Computed values

When a free-standing (100) nanofilm (thickness 0.72 nm) of Cu (copper) (space group Fm-3m) (4 atomic layers, with 7.8 O atoms/nm² adsorbed in an ordered layer on the top face) is calculated with r2SCAN (remark: not checked against measurements), the surface binding energy per adsorbed O atom with respect to ½ O2 (negative if favourable, not ZPE-corrected) is -2.10 eV.
We ran r2SCAN on a free-standing (111) nanofilm (thickness 1.23 nm) of CoSi2 (cobalt disilicide) (space group Fm-3m) (12 atomic layers, both faces Si-terminated and cut 0.77 Å above the next Co layer, with 8.2 O atoms/nm² adsorbed in an ordered layer on the top face) (remark: not checked against measurements) and found that its surface binding energy per adsorbed O atom with respect to ½ O2 (negative if favourable, not ZPE-corrected) is -2.57 eV.
We ran RPBE on rescaled r²SCAN geometries on a free-standing (111) nanofilm (thickness 0.69 nm) of Al (aluminium) (space group Fm-3m) (3 atomic layers, with 7.3 O atoms/nm² adsorbed in an ordered layer on the top face) (remark: not checked against measurements) and found that its surface binding energy per adsorbed O atom with respect to ½ O2 (negative if favourable, not ZPE-corrected) is -4.27 eV.
When a free-standing (110) nanofilm (thickness 2.95 nm) of RuAl (ruthenium monoaluminide) (space group Pm-3m) (14 atomic layers, with 7.9 O atoms/nm² adsorbed in an ordered layer on the top face) is calculated with RPBE on rescaled r²SCAN geometries (remark: not checked against measurements), the surface binding energy per adsorbed O atom with respect to ½ O2 (negative if favourable, not ZPE-corrected) is -2.79 eV.